Q: What does LAK with a full core hole on r2SCAN geometries give for an O atom (neighbours Ga at 1.84 Å (which has 4 O), Ga at 1.88 Å (5 O), Zn at 2.02 Å (5 O), Zn at 2.25 Å (5 O)) in amorphous In-Ga-Zn-O (In:Ga:Zn = 1:1:4) (melt-quench model no. 6, without defects, 1 eV smearing, energy calibration from the experimental ZnO peak position) (remark: not checked against measurements; a learned potential made the glass)?
A: The peak cross-section of the O K-edge absorption (1st of 2 peaks) is 0.95 Mb and the peak cross-section of the O K-edge absorption (2nd of 2 peaks) is 0.77 Mb.

Q: What does LAK with a full core hole on r2SCAN geometries give for an O atom (neighbours Ga at 1.89 Å (which has 5 O), In at 2.06 Å (5 O), In at 2.13 Å (5 O)) in a-In-Ga-O (cation ratio In:Ga = 1:2) (melt-quench model no. 5, without defects, 1 eV smearing, energy calibration from the experimental ZnO peak position) (remark: not checked against measurements; a learned potential made the glass)?
A: The peak cross-section of the O K-edge absorption (1st of 2 peaks) is 1.08 Mb and the peak cross-section of the O K-edge absorption (2nd of 2 peaks) is 0.67 Mb.

Q: What does B2GP-PLYP-D3(BJ)//ωB97X-D3(BJ) give for the gas-phase ion-pair formation e⁻ + ScCl2(NHtBu) → ScCl2⁻ + NHtBu⁺ (rearranged) + e⁻ (remark: not checked against measurements)?
A: The thermochemical threshold energy at 0 K is 7.70 eV.

Task: estimate the HSE06 on r2SCAN geometries result for an In atom (neighbours O at 2.06, 2.07, 2.29 and 2.39 Å; H at 1.72 Å; nearest metal In at 3.17 Å; 1.72 Å from the defect) at an O vacancy holding two H (charge 0; as two H on metals; the missing O was bonded to 2 In and 1 Ga; nearest metals Ga at 1.9 Å, In at 2.0 Å, In at 2.1 Å, In at 3.4 Å and In at 3.8 Å) in amorphous In-Ga oxide (In:Ga = 2:1) (remark: such values missed their lab check, which had only other elements; a learned potential made the glass; the structure isn't a minimum in HSE06; includes a lasting rearrangement of the glass).
Answer: quadrupole coupling C_Q of ¹¹⁵In -439 MHz and field-gradient asymmetry η 0.69

Q: What does DFT (r2SCAN) give for nitrogen at an interstitial site in monoclinic zirconia (overall spin moment 1 μB when the defect charge is +4, 0 μB when it is +3, metastable arrangement when it is +3) (remark: one charge is never the lowest (negative U); the host also self-traps holes; from an extrapolated curve; such barriers missed their lab check, and real ones can be far lower)?
A: The classical capture barrier from the configuration-coordinate curves (hole capture at charge +3) is 0.38 eV and the Marcus capture barrier (hole capture at charge +3) is 0.38 eV.

Q: What does ωB97M-V//ωB97X-D3(BJ) give for the gas-phase reaction Hf(CH3O)(NH2)3 + NH3 → Hf(NH2)4 + CH3OH (remark: this method missed its lab check on transition metals' reaction enthalpies)?
A: The reaction enthalpy at 298 K is 76.5 kJ/mol, the Gibbs energy of reaction at 100 °C and 1 bar is 71.3 kJ/mol, the Gibbs energy of reaction at 200 °C and 1 bar is 68.7 kJ/mol, the Gibbs energy of reaction at 300 °C and 1 bar is 65.8 kJ/mol and the Gibbs energy of reaction at 400 °C and 1 bar is 62.7 kJ/mol.

Task: estimate the r2SCAN + transition-state theory with a kT/h prefactor result for a vacant O site near the interface of Al-doped HfO2/SiO2 on Si(001) (0.2 Å into the amorphous HfO2 from interface 3, the second interface of SiO2 with HfO2, total charge +1, reaction: H in the O vacancy → the vacancy + H on a nearby anion) (remark: one path at one site in one model; an end point may not be fully relaxed; not checked against measurements).
Answer: log10 of the zero-point-corrected forward rate per second (at 125 °C) -13.2 and log10 of the zero-point-corrected forward rate per second (at 400 °C) -2.3

Task: estimate the rev-vdW-DF2 result for solid Gd(thd)3(bipy) (molecular crystal, P-1 symmetry, primitive-cell Z = 2, hypothetical structure with the Dy analogue as template).
Answer: density 1.347 g/cm³ and lowest optical phonon wavenumber at Γ 27 cm-1

Q: What does harmonic transition-state theory on RPBE//rev-vdW-DF2 give for the reaction Ir(acac)(CO)2* + H* → Ir(CO)2* + Hacac* on Ir(211) precovered with 5.5 H per nm² (1.82 nm² cell, Hacac: acetylacetone (enol), acac: acetylacetonate) (remark: an adsorbed state may be short-lived; the barrier may be too low, as DFT didn't follow the whole path; DFT didn't follow the whole path; may be too fast, as any rise to the separated fragments isn't counted)?
A: The log10 of the forward rate constant in s⁻¹ (200 °C, per site at unit coverages) is 4.2, the log10 of the forward rate constant in s⁻¹ (300 °C, per site at unit coverages) is 5.8 and the log10 of the forward rate constant in s⁻¹ (400 °C, per site at unit coverages) is 6.9.

Q: What does PBE0-D3(BJ)/SMD//B3LYP-D4 with no outer waters give for the aqueous conversion of [Mg(C2O4)(OH)(H2O)3]⁻ (octahedral, singlet, ligand bound by 2 carboxyl O) to [Mg(C2O4)(OH)(H2O)2]⁻ (trigonal bipyramidal, singlet, ligand bound by 2 carboxyl O) (balanced by liquid water; ligand, in any protonation state: oxalate) (remark: not checked against measurements)?
A: The standard Gibbs energy change at 25 °C is -2.0 kJ/mol.

Q: What does rev-vdW-DF2 give for an ordered monolayer of the carboxylic acid C3H6O2 (R-COOH → RCOO* + ½ H2, R = ethyl) on clean Rh(111) (surface density 4.6 molecules per nm², 2 in each cell) (remark: not checked against measurements)?
A: The reaction energy per molecule (from the uncoated surface and the gas, negative if favourable) is -1.03 eV, the reaction energy per area (from the uncoated surface and the gas, negative if favourable) is -4.7 eV/nm² and the work function of the uncoated surface is 5.46 eV.

Q: What does DFT (LDA) give for zb-AlN:Be,Hf with Be on 12.5% and Hf on 12.5% of cation sites (unstressed, disorder represented by a single Al36Be6Hf6N48 quasirandom cell) (remark: the same calculation in HSE06 missed its lab check)?
A: The calculated band gap (counting any defect levels) is 2.42 eV.

Q: What does DD-RSH-CAM give for a substitutional magnesium impurity at the antimony site in orthorhombic antimony selenide (Pnma, orthorhombic) (4c site, 6-fold coordinated by selenium, average site–Se distance 2.95 Å) (remark: this method missed its lab check)?
A: The transition level above valence band (+1/-1) is 0.36 eV and the transition level below conduction band (+1/-1) is 1.01 eV.

Task: estimate the ωB97X-D3(BJ) result for Sn(CH3)4 + GeH2 → Sn(GeH2CH3)(CH3)3 (insertion, gas phase).
Answer: Sn-C distance (broken bond, in the product) 3.74 Å, Sn-C Mayer bond order (broken bond, in the product) 0.00, Sn-Ge distance (new bond in the product) 2.57 Å, Sn-Ge Mayer bond order (new bond in the product) 0.89, Ge-C distance (new bond in the product) 1.96 Å and Ge-C Mayer bond order (new bond in the product) 1.06

Task: estimate the G0W0@r2SCAN + r2SCAN relaxation energies result for vanadium (V, which isn't a vacancy) on Y's site in YAl3N4 (Cm) (an ordered alloy) (remark: less sure for a partly filled d or f shell; the host's gap may be too narrow; not converged with the cell's size; not checked against measurements).
Answer: transition level above valence band (+2/+1) 1.64 eV

Task: estimate the hybrid DFT (HSE06) result for a Si dangling bond (backed by two Si and one Ge) with added NH2 near the interface of SiO2 on Si0.5Ge0.5(001) strained to Si (0.8 Å into the Si0.5Ge0.5 from interface 2) (remark: one site in one model; the site was built around H, so may be tight; a lower structure may be missing; its depth differs with its charge; not checked against measurements).
Answer: binding energy (positive if bound) relative to a free NH2 radical (charge 0 before and after) 3.43 eV, binding energy (positive if bound) relative to a free NH2 radical (Fermi level at the VBM of Si0.5Ge0.5) 3.43 eV, binding energy (positive if bound) relative to a free NH2 radical (Fermi level at mid-gap of Si0.5Ge0.5) 3.43 eV and binding energy (positive if bound) relative to a free NH2 radical (Fermi level at the CBM of Si0.5Ge0.5) 3.11 eV

Task: estimate the DD-PBE0 on r2SCAN geometries result for an extra La atom in amorphous Zn2SiO4 (Fermi level at mid-gap) (remark: not checked against measurements; a learned potential made the glass).
Answer: most stable charge state 3 e

Task: estimate the rev-vdW-DF2 result for the band of the symmetric Hf-F stretch of F bonded to two Hf (one mode per cell) on non-crystalline HfO2 with fluorine at an areal density of 6.7 atoms/nm² (1.2 nm² surface cell) (remark: such values missed their lab check in r2SCAN+rVV10; one small patch, and a learned potential made the glass).
Answer: harmonic wavenumber 486 cm-1

Task: estimate the optB88-vdW//rev-vdW-DF2 result for the reaction HfCp2Cl2* + Si* → HfCp2Cl* + SiCl* on Si-terminated HfSi(210) (axes b < c < a) (remark: this method puts whole depositions too far uphill).
Answer: reaction energy (each species adsorbed separately) 0.58 eV

Q: What does r2SCAN+rVV10 give for diffusion of the interstitial N along the coincidence interface of tetragonal MoSi2(110) with two sheets of graphene (matched at 4:13 surface cells, rotated by 13.9°, graphene strained by 2.1% and 1.8%) (remark: the same calculation in r2SCAN missed its lab check; an idealized interface)?
A: The migration barrier (along [-111]) is 1.58 eV, the migration barrier (in the plane, perpendicular to [-111]) is 1.58 eV, the migration barrier in the easiest direction minus the bulk's is 0.55 eV and the migration barrier in the easiest direction minus the bulk's, plus the segregation energy is -3.92 eV.

Q: What does r2SCAN+rVV10 give for an F atom (bonded to Al of the surface; one of 2 alike) of reacted XeF2 (split into Xe (with no bond to the surface) and 2 × F (on Al)) on clean Al(111) (adsorption density 0.91 nm⁻²) (remark: other products may be lower)?
A: The bond length F-Al (to the surface) is 1.68 Å and the height above the adsorbate-free surface's top heavy atom is 2.1 Å.

Q: What does DFT (r2SCAN) give for hydrogen interstitial at the Al-core 30-degree Shockley partial in aluminum arsenide (F-43m, cubic) (Burgers vector 1/6⟨112⟩, line along ⟨110⟩, glide plane (111), core structure: glide set, with its core atoms paired along the line, one defect per 16.1 Å of line)?
A: The distance from H to its nearest atom (at the core, charge +1) is 1.68 Å, the Löwdin charge of H (at the core, charge +1) is -0.23 e, the distance of its best site from the core's centre (charge +1) is 0.6 Å and the excess Voronoi volume of its best site in the clean core (charge +1) is 0.2 %.

Q: What does DD-r2SCAN give for a substitutional silicon impurity at the boron site complexed with a vacancy on the nitrogen sublattice in c-boron nitride (most stable geometry for each charge state) (remark: not checked against measurements)?
A: The relaxation volume (charge +2, Fermi level at the valence band top) is 5.0 Å³, the relaxation volume (charge +2, Fermi level at the conduction band bottom) is 6.2 Å³, the slope of the formation energy with tensile biaxial strain in the (001) plane (charge +2, Fermi level at the valence band top) is -201 meV/%, the slope of the formation energy with tensile strain under uniaxial stress along [110] (charge +2, Fermi level at the valence band top, minimum over orientations) is -151 meV/% and the slope of the formation energy with tensile strain under uniaxial stress along [110] (charge +2, Fermi level at the valence band top, maximum over orientations) is -53 meV/%.

Task: estimate the PBEsol ΔSCF on r2SCAN+rVV10 geometries result for an O atom (in CHO2; bonded to C, and to In of the surface; one of 2 alike) of reacted HCOOH (split into CHO2 (on In) and H (on O)) on fluorinated bixbyite In2O3(111) surface (3.4 bridging F/nm²) (adsorption density 0.56 nm⁻²) (remark: not checked against measurements; other products may be lower).
Answer: core-level O 1s binding-energy shift (relative to O bonded to C in gaseous HCOOH) -1.29 eV

Q: What does binary-encounter-Bethe (BEB) theory on G0W0 levels//ωB97X-D3(BJ) give for gaseous ZnEtI (name: ethyliodozinc) (remark: not checked against measurements)?
A: The total electron-impact ionization cross section at 70 eV is 14.5 Å², the total electron-impact ionization cross section at 100 eV is 13.9 Å², the total electron-impact ionization cross section at 200 eV is 11.0 Å², the total electron-impact ionization cross section at 500 eV is 6.61 Å² and the total electron-impact ionization cross section at 1000 eV is 4.11 Å².

Task: estimate the DFT (r2SCAN) result for carbon trapped by the cobalt vacancy in CoTi (Pm-3m, cubic) (C with 2 Co and 4 Ti neighbors, incl. Co vacancy formation, μ_C from CH4 with H2 as product, μ_Co from pure Co) (remark: not checked against measurements; run without spin, though r2SCAN and PBEsol would make the crystal ferromagnetic; a site further from the vacancy may bind it more).
Answer: solution energy (without zero-point energy) 0.98 eV and solution energy (with zero-point energy) 0.43 eV

Task: estimate the rev-vdW-DF2 on r2SCAN+rVV10 geometries result for the reaction Si-O + HF → Si-F + H-O of one molecule with one Si-O bond in amorphous La2Si2O7 (at one 1.66 Å bond picked as typical, with the attacked Si bonded to 4 O, and the leaving O to 2 Si at an angle of 118° to the bond) (remark: not checked against measurements; a learned potential made the glass; other bonds change too; the search is unsure in glasses with a metal).
Answer: energy of the molecule beside the bond before it reacts (relative to the free gas and the empty glass) 0.22 eV

Task: estimate the rev-vdW-DF2 result for Ta(CH3)3Cl2* → Ta(CH3)2Cl2* + CH3* on H-precovered, Al-terminated Al3Ta(110) (17.2 H/nm²) (supercell area of 1.4 nm²) (remark: this method missed its lab check on clean surfaces' barriers; the surface itself rearranges; the layer rearranges into a higher form than its reference, and a lower one may exist; the search may have missed a lower arrangement of the layer; may include a further rebuilding of the surface; only an estimate, as no saddle converged; DFT didn't follow the whole path; the clean surface's value is doubtful; it binds differently on the clean surface).
Answer: energy of the transition state less that on the clean surface, both relative to the gas 0.52 eV

Task: estimate the hybrid DFT (HSE06) result for a-In-Ga-Sn-O (In:Ga:Sn = 4:1:1) containing an H_i defect (structure 3, 155 atoms per cell) (remark: a learned potential made the glass; not checked against measurements; the RPA puts such levels lower in energy).
Answer: transition level below conduction band (+1/-1, between each charge's most stable site, counting only the hydride at -1) -1.37 eV and transition level below conduction band (+1/-1, between each charge's most stable site) -0.67 eV

Task: estimate the RPBE//r2SCAN+rVV10 result for the reaction F* + H* → HF(g) (recombinative desorption) at two neighbouring top atoms (Ge-F and Ge-H) on otherwise H-covered Ge(111) (1.25 nm² cell) (remark: r2SCAN+rVV10 missed its lab check on barriers).
Answer: activation barrier 1.66 eV, reverse barrier (from the adsorbed products) 0.36 eV and overall barrier (largest rise from any state to a later one, desorption included) 1.66 eV

Task: estimate the hybrid DFT (HSE06) result for a single Ge vacancy in the near-interface region of Al2O3 on (001)-oriented Ge (Al2O3/Ge(001) interface 1 at the upper face of the Ge, 4.7 Å deep in Ge, site with Ge coordination number 4) (remark: one site in one model; not converged with the cell's size; this method missed its lab check).
Answer: vertical level above valence band of Ge (charge -2 to -3) 0.63 eV, relaxation energy after the vertical transition (charge -2 to -3) 0.07 eV, vertical level above valence band of Ge (charge -3 to -2) 0.48 eV, relaxation energy after the vertical transition (charge -3 to -2) 0.08 eV and mass-weighted displacement ΔQ between the charge states (-2/-3) 1.7 amu^½ Å

Q: What does rev-vdW-DF2 give for an ordered monolayer of the carboxylic acid C8H8O2 (R-COOH → RCOO* + H*, R = benzyl, H* on a surface anion) on unmodified WO3(001) in the monoclinic phase (surface density 3.69 molecules per nm², 2 in each cell) (remark: this kind of calculation missed its lab check; such changes were mostly too negative; protons moved, so the layer isn't quite the equation's product)?
A: The change in work function on coating (the step in the vacuum level, with no band bending) is -2.08 eV.